HSE gives ordered Sr0.5Ca0.5Se(21-34) surface [R-3m] (SrCaSe2-terminated, with SrCaSe2 beneath, from the bulk band edges) an ionization potential of 5.1 eV. r²SCAN gives the (10-10) surface of Ba5In2Al2IrO13Cl [P63/mmc] (ending in Ba4Al2O3Cl over 2 O, from the bulk band edges) an ionization potential of 4.3 eV. r2SCAN+rVV10 predicts that CuGaSeTe(110) surface [Cc] (Se-terminated, with Ga, Se and Ga beneath, from the bulk band edges) has an ionization potential of 5.1 eV. HSE gives CaFe2O24P6Ti2(01-12) surface [R3] (terminated by CaO (out of CaO3), with O beneath, from the bulk band edges) an ionization potential of 8.8 eV. r²SCAN predicts that P3Sr(20-1) surface [C2/m] (Sr-terminated, with Sr and 6 P beneath, from the bulk band edges) has an ionization potential of 2.9 eV. r²SCAN gives O5Pr2Ti(001) surface [Pnma] (O-terminated, with Pr beneath, from the bulk band edges) (remark: 4f levels left out) an ionization potential of 5.5 eV. HSE gives O4SiZn2(001) surface [Pbca] (terminated by 2 O, with Zn beneath, from the bulk band edges) an ionization potential of 8.5 eV. HSE gives double perovskite Ba2O6SbY(100) surface (O-terminated, with 2 Ba beneath, from the bulk band edges) an ionization potential of 5.0 eV. HSE predicts that P3RhSi3(100) surface [P2_1] (terminated by a half layer of Si, with P, P, Si and Si beneath, from the bulk band edges) has an ionization potential of 5.7 eV. HSE gives In3S6Sb(100) surface [P2_1/m] (terminated by 2 S, with In beneath, from the bulk band edges) an ionization potential of 5.9 eV. r²SCAN predicts that AuKO8S2(100) surface [C2/c] (O-terminated, with S, O and O beneath, from the bulk band edges) has an ionization potential of 9.1 eV. HSE gives ordered Cd0.25Zn0.75Te(210) surface [P-43m] (terminated by a half layer of Zn, with Te beneath, from the bulk band edges) an ionization potential of 5.7 eV. HSE predicts that O8P2SrTi(100) surface [C2/m] (O-terminated, with O beneath, from the bulk band edges) has an ionization potential of 10.6 eV. r²SCAN predicts that AsLa3O3(10-2) surface [C2/m] (LaO3-terminated, with La beneath, from the bulk band edges) has an ionization potential of 2.8 eV. HSE predicts that the (10-10) surface of ZnTe [P6422] (ending in half a plane of Zn2Te2 over ZnTe, from the bulk band edges) has an ionization potential of 5.3 eV. Experimentally, ZnTe (F-43m) has an ionisation energy of 5.79 eV. r2SCAN+rVV10 predicts that Ag2In2S3Se(110) surface [C2] (S-terminated, with In beneath, from the bulk band edges) has an ionization potential of 6.0 eV. r²SCAN gives CuIrS4Sn(100) surface [Imma] (Sn-terminated, with S beneath, from the bulk band edges) an ionization potential of 4.7 eV. r2SCAN+rVV10 predicts that As4BeCdSn2(001) surface [I-4] (terminated by a half layer of CdSn, with 2 As beneath, from the bulk band edges) has an ionization potential of 4.3 eV. HSE predicts that GeKNO(010) surface [Pca2_1] (K-terminated, with O beneath, from the bulk band edges) has an ionization potential of 3.8 eV. HSE predicts that H4Na2O4Zn(001) surface [P2_1/c] (terminated by H (out of OH), with O, H, Na, O (out of OH) and Zn beneath, from the bulk band edges) has an ionization potential of 6.3 eV. r²SCAN gives CuMnO8P2(010) surface [P2_1/m] (O-terminated, with O, CuMnP2O4 and 2 O beneath, from the bulk band edges) an ionization potential of 7.6 eV. HSE gives the (110) surface of Ag2InAlSe4 [I-4] (ending in Se over AgIn, from the bulk band edges) an ionization potential of 6.2 eV. r²SCAN predicts that wurtzite-derived GeMgN2(100) surface (N-terminated, with MgGeN beneath, from the bulk band edges) has an ionization potential of 5.8 eV. HSE predicts that the (100) surface of SrGa2O4 [P21/c] (ending in O over O and Ga, from the bulk band edges) has an ionization potential of 7.5 eV. r²SCAN gives the (110) surface of Na2ZnB6O11 [C2/c] (ending in O over Na, O, B, BO and NaBO2, from the bulk band edges) an ionization potential of 6.3 eV. r²SCAN gives the (103) surface of Ba3Sc2O6 [I4/mmm] (ending in Ba over 2 O, from the bulk band edges) an ionization potential of 3.2 eV. r²SCAN gives BaO7S2(01-1) surface [P-1] (O-terminated, with S and 2 O beneath, from the bulk band edges) an ionization potential of 8.8 eV. HSE gives PtRb2S2(011) surface [Immm] (Rb-terminated, with S beneath, from the bulk band edges) an ionization potential of 3.3 eV. r2SCAN+rVV10 gives H6InNO6P2(10-10) surface [P6_3mc] (terminated by a half layer of H2P2, with O beneath, from the bulk band edges) an ionization potential of 6.6 eV. HSE gives ordered Cd0.75Zn0.25Se(100) surface [P-43m] (terminated by a half layer of Cd, with 2 Se beneath, from the bulk band edges) an ionization potential of 5.9 eV. HSE gives the (001) surface of Sb4(P2Se6)3 [P21/c] (ending in Se over Se, from the bulk band edges) an ionization potential of 6.1 eV. r2SCAN+rVV10 predicts that B2 CsI(211) surface (CsI-terminated, with CsI beneath, from the bulk band edges) has an ionization potential of 5.5 eV. Experimentally, CsI (Pm-3m) has an ionisation energy of 6.45 eV (photoelectric threshold).